Computed values

GaYSc2N4 (Pmmm), neutral Sc vacancy, 32-atom cell, from the pure elements | AM05 (remark: doubtful: it includes the strain energy of another functional's geometry) | E_f: 8.9 eV
In4Te2SeS (Pm) | vdW-DF (remark: doubtful: the gap is so narrow that the bands may be inverted) | hole effective mass (harmonic mean over directions): 0.153 m₀
AlFeBi2O6 (R3), neutral O vacancy (3-fold site), 30-atom cell, from the pure elements | DFT (PBE) | E_f: 3.2 eV
TiZrHf2O8 (Pmm2), neutral Cu interstitial defect, 24-atom cell, from the pure elements | AM05 (remark: doubtful: it includes the strain energy of another functional's geometry) | E_f: 3.0 eV
SnTiBa2O6 (Amm2), F atom occupying an O lattice site (next to 1 Sn and 1 Ti), 16.7% F | DFT (r2SCAN) | unit cell dimension a: 8.458 Å | lattice constant b: 5.814 Å | lattice parameter c: 5.814 Å | mean dopant–neighbour distance over the 2 closest atoms: 2.238 Å | ΔV/V (per-atom volumes): 4.850 %
diamond-cubic Ge (Fd-3m), neutral H interstitial, 32-atom cell | DFT (PBEsol) | maximum host-atom displacement Δr_max: 0.455 Å
PdCo3 (Pmmm) | DFT (PBEsol) | density of states within about 0.2 eV of the Fermi energy: 1.017 states/eV per atom | spin polarization around the Fermi energy: -72.07 % | maximum spin magnetic moment on a single atom: 1.807 μ_B
Al3GaAs4 (C2/m), under -1.2% of biaxial strain in the (11-20) plane | DFT (r2SCAN) | density of states within about 0.4 eV of the Fermi energy: 0.241 states/eV per atom